We ran r2SCAN on PtY2Ge [P21/m] and found that its V/N is 22.9 Å3/atom.

We ran r2SCAN on Nb2Si [I4/mcm] and found that its electrical resistivity due to phonon scattering at 300 K in the direction of highest conductivity (r²SCAN plus any spin-orbit coupling correction) is 30.36 uOhm cm.

We ran r2SCAN with the coupling to phonons on Zr4BN3 [Pm-3m] and found that its γ (r2SCAN, with SOC correction if any) is 8.87 mJ/(mol K²).

We ran derived from AMSET without the carriers' screening of phonons (r2SCAN's bands fitted to HSE06's, with spin-orbit coupling), and from the phonons' Boltzmann equation (r2SCAN+rVV10) on tetragonal InTlTe2 [I4/mcm] and found that its maximum p-type thermoelectric figure of merit at 300 K (calculated κ_L) is 0.1325.

When Sn4Co3(10-1) [C2/m] is calculated with r2SCAN, the surface energy σ is 0.95 J m⁻².

When Th2AsTe [R-3m] is calculated with r2SCAN, the logarithmic average phonon frequency ω_log in r2SCAN is 8.6 meV, the intrinsic London penetration depth calculated with r²SCAN is 57 nm, the r2SCAN superconducting coherence length in the clean limit is 1351 nm and the r2SCAN-calculated λ × mean-squared phonon energy is 55 meV².

We ran PBEsol, with HSE06's band energies on ordered CuGa0.5Al0.5Te2 [I-4] (remark: not converged) and found that its electron transport relaxation time τ_e is 110 fs, its electron mobility μ_e along the most favorable axis, from full electron–phonon matrix elements is 720 cm2/V·s, its μ_n in the basal plane of a hexagonal, trigonal or tetragonal structure is 720 cm2/V·s, its weighted mobility of electrons is 200 cm2/V·s and its μ_e ∥ c in a uniaxial crystal is 620 cm2/V·s.

We ran r2SCAN on orthorhombic Ta2Bi2CaO9(110) and found that its surface energy σ is 1.09 J m⁻².

We ran r2SCAN+U on inverse trirutile WV2O6 (remark: without scattering by spins) and found that its a-axis lattice thermal conductivity κ_lat at 300 K (r2SCAN+U, phonon BTE) is 11.53 W/m-K, its lattice thermal conductivity along the b axis at 300 K (BTE, r2SCAN+U) is 11.53 W/m-K, its κ_ph ∥ c (300 K, BTE, r2SCAN with Hubbard U) is 8.16 W/m-K, its phonon thermal conductivity κ_ph in the direction where it is highest, from the Boltzmann equation with r2SCAN+U at 300 K is 11.53 W/m-K and its average lattice thermal conductivity of the isotopically pure crystal at 300 K (BTE, r2SCAN+U) is 10.46 W/m-K.

We ran r2SCAN on Hf4GaC2 [P63/mmc] and found that its crystal density is 11.80 g/cm³, its energy relative to the most stable decomposition products is 74 meV per atom, its E_coh is 7.06 eV/atom and its density of states at the Fermi level is 0.30 per eV per atom.

We ran HSE06 on GaZnCuTe3 [Cm] and found that its calculated band gap is 1.11 eV.

When CuBC4N4 [P-43m] is calculated with DD-r2SCANH with spin-orbit coupling, the calculated band gap is 6.30 eV.

We ran rev-vdW-DF2 on Zr3Si2 [P4/mbm] and found that its V/N is 18.5 Å3/atom.

When Lu5GeS5 [C2/m] is calculated with the Boltzmann equation for a metal (r2SCAN, scaled by Ziman's formula, with PBEsol's spin-orbit correction), the phonon-limited electrical resistivity at 77 K from the Ziman formula is 3.98 uOhm cm.

We ran r2SCAN on Pd21Mn11 [P4/mmm] and found that its modulus of rigidity (G) is 60 GPa and its elastic modulus (E) is 158 GPa.

When Al3Ca2Ge [Cm] is calculated with r2SCAN, for the best-conducting or the mean polarisation (remark: above a zero of ε1 at 0.83 eV that is too damped to count), the lowest plasmon energy ħω_p (highest-conductivity or averaged polarization) is 13.50 eV.

When the (01-18) surface of V5Ga2C3 [R-3m] is calculated with r2SCAN, the vacuum work function is 3.79 eV.

We ran HSE06 on Cu2ZnIn2S5 [C2221] and found that its net magnetic moment μ is 0.00 μB/atom.

We ran HSE06 on CdLaSbO [P4/nmm] and found that its ΔH_f is -1.83 eV/atom.

We ran the Bethe-Salpeter equation for an X-ray absorption spectrum (on r2SCAN's bands) on orthorhombic ScLaO3 [Pnma] and found that its BSE-calculated cross-section σ at the first peak of the oxygen K-edge NEXAFS spectrum is 2.06 Mb.

When RhLaS3 [Pnma] is calculated with Boltzmann equation in r2SCAN+rVV10, the relative coherence contribution to the lattice thermal conductivity at 300 K (BTE, r2SCAN) is 2.21 %, the r2SCAN Boltzmann-transport lattice thermal conductivity anisotropy (highest/lowest direction) at 300 K is 3.65, the lowest directional κ_L at 300 K (r2SCAN, phonon BTE) is 3.40 W/m-K, the mean fractional phonon linewidth at T = 300 K from r²SCAN Boltzmann transport calculations is 0.76 % and the mean phonon thermal conductivity κ_ph at 300 K calculated using r2SCAN with van der Waals corrections is 6.74 W/m-K.

When Co2Sc7Te2(001) [Imm2] is calculated with r2SCAN, the surface energy σ is 0.98 J m⁻².

When Ga3Ni4Sc2 [R-3m] is calculated with r2SCAN, the modulus of rigidity (G) is 45 GPa and the elastic modulus (E) is 120 GPa.

We ran HSE06 with spin-orbit coupling where it matters, over all directions on In2Ag2GeS6 [Cc] and found that its m_e* is 0.26 m₀.

We ran r2SCAN+rVV10, an upper bound on ordered Mg0.8Cd0.2Se [Cmc21] and found that its polarization switching barrier is 59.1 meV per atom.

When CuAg2SbTe4(211) [I-42m] is calculated with r2SCAN, the surface energy σ is 0.24 J m⁻².

When Ta6Ca4O19 [I23] is calculated with HSE06, the calculated lowest direct bandgap is 4.33 eV.

When Mn2DySi2 [I4/mmm] is calculated with r2SCAN, the mean imaginary relative permittivity ε″ due to interband transitions in the 800–2500 nm range is 27.0, the mean absorption cross section per unit volume of a small sphere in water at wavelengths from 700 to 1350 nm is 5.3 μm² per μm³ and the mean absorption cross section per unit volume of a small sphere in water at wavelengths from 400 to 700 nm is 15.2 μm² per μm³.

When K3Mn2F7 [I4/mmm] is calculated with r2SCAN+U, the net magnetic moment μ is 0.00 μB/atom.

When Na2PtS2 [Cmc21] is calculated with r2SCAN+rVV10, Reuss's bound at 300 K, the Reuss bulk modulus K_R at 300 K (r2SCAN) is 40.8 GPa.

When the (012) surface of Pb4Zr3TiO12 [P1] is calculated with r2SCAN, the surface energy σ is 0.87 J m⁻².

When AuSb3 [R-3m] is calculated with Ziman's formula (on r2SCAN's electron-phonon coupling, with PBEsol's spin-orbit correction), the r2SCAN phonon-limited temperature coefficient of resistivity α at 300 K with any correction for spin-orbit coupling is 0.340 % per K.